Computed values

| compound | space group | theory | remark | result |
|---|---|---|---|---|
| CaTiF6 | R-3 | r²SCAN | - | median optical transition energy E_med 9.776 eV |
| thortveitite-type magnesium pyroarsenate | - | LDA | doubtful | orientationally averaged effective hole mass (harmonic average) 1.320 m_0 |
| UFeGa | P-62m | PBEsol+SOC | - | density of states within about 0.2 eV of the Fermi energy 1.704 states/eV per atom; highest spin magnetic moment among all atomic sites 0.540 μB; maximum magnitude of the site-projected orbital moment 0.476 μB |
| Lu4InGaN2 | P-6m2 | PET-OMat-S (machine-learned potential) | - | incompressibility 93 GPa |